First-principles data

1. gaseous P(NMe2)3⁺, doublet, cation of: tris(dimethylamino)phosphine: ωB97X-D3(BJ) centre-to-ligand P–N distance 1.638 Å, nitrogen–phosphorus–nitrogen angle 110 deg